At the PBEsol on HSE06 geometries level, interstitial C (charge +1; spin moment 1 μB; 4.3 Å into the 4H-SiC from the interface at the Si face (0001) of 4H-SiC; nearest its centre are C at 0.0 Å, C at 1.3 Å and Si at 1.8 Å) in a stack of SiO2/4H-SiC structure with polar interfaces (remark: atoms' shifts narrowly missed their lab check; one small model of the interface) shows an initial-state contribution to the defect-induced C 1s binding-energy shift ΔEB, averaged over 2 atoms at a distance of 2.9 Å from the defect center of 0.39 eV, an initial-state contribution to the defect-induced C 1s binding-energy shift ΔEB, averaged over 2 atoms at a distance of 3.1 Å from the defect center of 0.61 eV, an initial-state contribution to the defect-induced Si 2p binding-energy shift ΔEB, averaged over 2 atoms at a distance of 3.2 Å from the defect center of 0.36 eV, a defect-induced C 1s BE shift in the initial-state approximation (one atom, 3.3 Å from the defect center) of 0.76 eV and a defect-induced Si 2p BE shift in the initial-state approximation (one atom, 3.4 Å from the defect center) of 0.40 eV.